DFT results

[r²SCAN] B19 NbPt (remark: without LO-TO splitting): highest Γ-point phonon frequency = 208 cm⁻¹
[HSE06] CrB-type YGe, sheared by +2.4% between the [010] and [100] axes (remark: without LO-TO splitting): highest Γ-point phonon frequency = 212 cm⁻¹